Simulation summary

Within one-shot HSE06 on r2SCAN+rVV10 orbitals and geometries, a Pbcn HfO2 (100) slab in vacuum (6 cation layers) (orientation given for a 4.9 × 5.7 × 5.2 Å bulk cell, each surface carrying 1 adsorbed H2O per 30 Å²) (remark: not checked against measurements; sensitive to the arrangement of H; the k-mesh can miss a band edge) is found to have a mean electron affinity χ of the two faces, referenced to the bulk conduction band minimum of 1.67 eV.
a free-standing (010) slab of polar orthorhombic (Pca21) ZrO2 with 6 cation layers (polar c axis, 2×1 supercell, clean surfaces) was studied in HSE06 on r2SCAN+rVV10 geometries (remark: not checked against measurements; the k-mesh can miss a band edge), where its mean electron affinity χ of the two faces, referenced to the bulk conduction band minimum equals 3.57 eV.